Nb2C (niobium subcarbide) [P-3m1], (0001)-plane biaxial strain: +2.4%, cell clamped out of plane; MACE-MPA-0 (machine-learned potential) (remark: without LO-TO splitting); highest zone-center phonon frequency 499 cm-1